Task: estimate the HSE06 on r2SCAN geometries result for hydrogen interstitial at the Sb-core 90-degree Shockley partial in cubic GaSb (gallium antimonide) in F-43m (Burgers vector 1/6⟨112⟩, line along ⟨110⟩, glide plane (111), core structure: glide set, with the double-period reconstruction, one defect per 17.3 Å of line) (remark: the same calculation in r2SCAN missed its lab check in Si; includes the potential of a charged line, which depends on the cell; an electronic state is unsure).
Answer: defect–dislocation binding energy at EF = EV + 0.1 eV, positive for attraction 0.42 eV and defect–dislocation binding energy at EF = EV + 0.58 eV, positive for attraction 1.35 eV

Q: What does r2SCAN meta-GGA give for interstitial Zr at the Frank partial of vacancy type in cubic Si (silicon) in Fd-3m (Burgers vector 1/3⟨111⟩, line along ⟨110⟩, fault plane (111), core structure: 5/7 ring, with every atom fourfold, one defect per 15.4 Å of line) (remark: this method missed its lab check)?
A: The defect–dislocation binding energy at EF = EV + 0.15 eV, positive for attraction is 1.59 eV and the defect–dislocation binding energy at EF = EV + 0.54 eV, positive for attraction is 1.96 eV.

Task: estimate the dielectric-dependent r2SCAN hybrid on r2SCAN geometries result for Ga-site Si at a perfect (undissociated) screw dislocation in cubic GaP (gallium(III) phosphide) in F-43m (Burgers vector 1/2⟨110⟩, line along ⟨110⟩, core structure: glide set, reconstructed with a double period, one defect per 15.4 Å of line) (remark: the same calculation in r2SCAN missed its lab check in Si).
Answer: segregation energy to the dislocation for charge state +1, sign chosen so that positive means attraction 0.20 eV

Q: What does dielectric-dependent r2SCAN hybrid on r2SCAN geometries give for a vacant Al site at the Al-core 30° Shockley partial dislocation in cubic AlAs (aluminum arsenide) in F-43m (Burgers vector 1/6⟨112⟩, line along ⟨110⟩, glide plane (111), core structure: glide set, with its core atoms paired along the line, one defect per 16.1 Å of line) (remark: the same calculation in r2SCAN missed its lab check in Si; the core shifts or is rebuilt, so it depends on the defects' spacing; includes the potential of a charged line, which depends on the cell)?
A: The segregation energy from the bulk (charge state -2) to the dislocation core (charge state +1), Fermi level at mid-gap, sign chosen so that positive means attraction is 2.85 eV.

Q: What does dielectric-dependent r2SCAN hybrid on r2SCAN geometries give for antimony on the phosphorus sublattice at the P-core 30° Shockley partial dislocation in cubic InP (indium(III) phosphide) in F-43m (Burgers vector 1/6⟨112⟩, line along ⟨110⟩, glide plane (111), core structure: glide set, with its core atoms paired along the line, one defect per 16.7 Å of line) (remark: the same calculation in r2SCAN missed its lab check in Si)?
A: The segregation energy to the dislocation for charge state 0, sign chosen so that positive means attraction is 0.28 eV.

Q: What does dielectric-dependent r2SCAN hybrid on r2SCAN geometries give for substitutional Se on the As site at the Ga core of the Lomer edge dislocation in cubic GaAs (gallium(III) arsenide) in F-43m (Burgers vector 1/2⟨110⟩, line along ⟨110⟩, glide plane (001), core structure: 5/7 ring, one defect per 16.0 Å of line) (remark: the same calculation in r2SCAN missed its lab check in Si; includes the potential of a charged line, which depends on the cell; the crystal between the cell's cores is strongly sheared)?
A: The segregation energy to the dislocation for charge state +1, sign chosen so that positive means attraction is 0.86 eV.

Task: estimate the HSE06 on r2SCAN geometries result for Sb on Ge's site at the 90° Shockley partial in Ge in Fd-3m (Burgers vector 1/6⟨112⟩, line along ⟨110⟩, glide plane (111), core structure: glide set, with the single-period reconstruction, one defect per 16.1 Å of line) (remark: the same calculation in r2SCAN missed its lab check in Si; an electronic state is unsure).
Answer: segregation energy from the bulk (charge state +1) to the dislocation core (charge state -1), Fermi level at mid-gap, sign chosen so that positive means attraction 0.33 eV and segregation energy to the dislocation for charge state +1, sign chosen so that positive means attraction 0.19 eV

Task: estimate the HSE06 on r2SCAN geometries result for interstitial sodium atom at a pure-edge Lomer dislocation in cubic C (carbon) in Fd-3m (Burgers vector 1/2⟨110⟩, line along ⟨110⟩, glide plane (001), core structure: 5/7 ring, one defect per 10.1 Å of line) (remark: the same calculation in r2SCAN missed its lab check in Si; the crystal between the cell's cores is strongly sheared).
Answer: defect–dislocation binding energy at EF = EV + 0.03 eV, positive for attraction 9.31 eV and defect–dislocation binding energy at EF = EV + 4.49 eV, positive for attraction 12.56 eV

Q: What does r2SCAN meta-GGA give for a vacant C site at the C-core 90° Shockley partial on the (0001) plane of hexagonal SiC (silicon carbide) in P63mc (4H polytype, Burgers vector 1/3⟨1-100⟩, line along ⟨11-20⟩, glide plane (0001), core structure: glide set, with the single-period reconstruction, one defect per 12.3 Å of line) (remark: this method missed its lab check in Si; may include the metastable core's own relaxation)?
A: The segregation energy from the bulk (charge state +2) to the dislocation core (charge state 0), Fermi level at mid-gap, sign chosen so that positive means attraction is 4.23 eV, the segregation energy to the dislocation for charge state +2, sign chosen so that positive means attraction is 2.13 eV and the segregation energy to the dislocation for charge state 0, sign chosen so that positive means attraction is 4.29 eV.

Q: What does HSE06 on r2SCAN geometries give for silver interstitial at the S-core 30-degree Shockley partial in cubic ZnS (zinc(II) sulfide) in F-43m (Burgers vector 1/6⟨112⟩, line along ⟨110⟩, glide plane (111), core structure: glide set, unreconstructed, one defect per 15.2 Å of line) (remark: the same calculation in r2SCAN missed its lab check in Si; includes the potential of a charged line, which depends on the cell)?
A: The segregation energy to the dislocation for charge state +1, sign chosen so that positive means attraction is 2.22 eV.

Task: estimate the r2SCAN meta-GGA result for As on N's site at the perfect basal screw dislocation in GaN in P63mc (Burgers vector 1/3⟨11-20⟩, line along ⟨11-20⟩, core structure: shuffle set, in the middle of a six-membered ring, one defect per 12.7 Å of line) (remark: this method missed its lab check in Si).
Answer: defect–dislocation binding energy at EF = EV + 0.16 eV, positive for attraction 2.33 eV and defect–dislocation binding energy at EF = EV + 2.15 eV, positive for attraction 1.28 eV

Task: estimate the RPBE on PBEsol geometries result for Ta-site Ni at an edge dislocation with b ∥ ⟨100⟩ in cubic Ta (tantalum metal) in Im-3m (b = ⟨100⟩, line direction ⟨011⟩, slip plane (011), defect spacing of 9.3 Å along the line) (remark: the same calculation in r2SCAN missed its lab check).
Answer: Eb to the dislocation, positive if attractive 1.62 eV